Compound  Symmetry  System  Method  Remark  Work function [eV]
Ti$_2$MnFe  P4/mmm  (110) surface plane, 6.2 Å thin film  DFT-r2SCAN  doubtful  4.48
RhAuGa$_3$  C2/m  (110) surface plane, 4.4 Å thin film  optB88-vdW  -  4.74
CaPd$_2$SiP  I4mm  (100) surface plane, 8.2 Å thin film  DFT (LDA)  -  4.38
MgLaRhSi$_2$  I$\bar{4}$m2  (100) surface plane, 10.3 Å thin film  DFT-HSE06  -  3.65
CrCu8  I4/mmm  (110) surface, 10.8 Å film  r²SCAN+rVV10  -  4.54
PtGe$_2$  Pnnm  (110) surface plane, 16.9 Å thin film  WC  -  4.33
Mg$_5$Ni  P4/mmm  (101) surface plane, 9.0 Å thin film  r²SCAN+rVV10  -  3.42
V4Ni2P3  -  (010) film, about 10 Å thick ({10-10} on the underlying hexagonal axes)  DFT-PBEsol  -  4.18
MgHf$_2$Ni$_2$  P4/mbm  (100) surface plane, 7.2 Å thin film  vdW-DF-cx  -  4.08
La$_2$Pd$_3$Zn$_6$  P$\bar{6}$2m  (10$\bar{1}$0) surface plane, 19.8 Å thin film  HISS  -  3.51
Hf2Ta3  C2/m  (001) surface, 14.5 Å film  DFT-PBEsol  -  3.45
U$_2$Ir$_2$Sn  P4/mbm  (100) surface plane, 7.6 Å thin film  DFT-PBEsol  -  3.36
Sc$_2$RuPd  P4/mmm  (110) surface plane, 9.1 Å thin film  v2-sregTM  -  4.09
Sc$_2$SbTe  R3m  (11$\bar{2}$0) surface plane, 8.1 Å thin film  DFT-PBEsol  -  3.87
Co$_3$Si  -  (100) slab, film thickness ~8 Å  DFT-PBEsol  -  5.02
LaYInGa  -  (110) slab, thickness ≈ 8 Å, Sn substituted for the outermost In  MGGAC  -  3.77
NbW$_2$Mo  F$\bar{4}$3m  (110) surface plane, 6.7 Å thin film  DFT-r2SCAN  -  4.73
Si$_2$Te  -  Bi at the Te position in a sheet, substitution level 1/8  DFT-PBEsol  doubtful: the k-mesh, or the interpolation on it, may be too coarse  4.06
Sc$_5$IrPt$_4$  P4/mmm  (101) surface plane, 12.8 Å thin film  DFT-r2SCAN  -  3.63
GaAlNAs  P222$_1$  (110) surface plane, 10.7 Å thin film  DFT-PBEsol  doubtful  4.75
CaInAs  P4/nmm  (110) surface, 11.7 Å film  DFT-r2SCAN  -  4.26
MgAu$_2$Ga  P6$_3$/mmc  (10$\bar{1}$0) surface plane, 11.4 Å thin film  DFT (LDA)  -  4.25
BaAg$_2$Bi$_2$  P4/nmm  (100) surface plane, 9.9 Å thin film  HSE12s  -  3.96
Nb$_4$B$_2$SnS  P$\bar{6}$m2  (11$\bar{2}$0) surface plane, 4.9 Å thin film  r²SCAN+SOC  -  4.07
HfCuGe$_2$  P4/nmm  (100) surface plane, 3.8 Å thin film  vdW-DF-cx  -  4.41
NbPd$_2$  -  (110) slab, film thickness ~9 Å  DFT-HSE06  -  4.73
Co$_3$B  Pnma  (100) surface plane, 5.1 Å thin film  DFT-HSE06  -  4.04
TaGe  P2$_1$3  (001) surface plane, 5.1 Å thin film  DFT-r2SCAN  -  4.05
Sc2Pt5Zn  -  (100) film, about 8 Å thick (on the ordered crystal's own axes)  MVS  -  3.81
Mg5Rh4Ga2  P-1  (001) surface, 22.4 Å film  DFT (LDA)  -  4.24
Ba  -  (0001) slab, thickness ≈ 14 Å, Ca substituted for the outermost Ba  DFT-PBEsol  -  2.58
MgAg$_2$Cu  I4/mmm  (100) surface plane, 4.0 Å thin film  DFT-PBEsol  doubtful  3.97